{"compound": "CuFeBr2I2", "space_group": "P1", "system": "under biaxial strain of +2% in the (010) plane", "method": "HSE06", "volume [Å³ per atom]": 38.0}
{"compound": "LaCo2B2", "space_group": "I4/mmm", "system": "+3% strain applied along the [001] axis", "method": "r2SCAN", "volume [Å³ per atom]": 13.4}